Computed values

Q: What does r²SCAN+rVV10 give for atomic O adsorbed on amorphous SiO2 with 4.1 Si-CH3 per nm² (coverage 0.69 per nm², reacted: CH3O (with CH3 from the surface, on Si)) (remark: not checked against measurements; one small patch, and a learned potential made the glass; other products may be lower)?
A: The reactive adsorption energy from the gas (negative if exothermic) is -5.38 eV.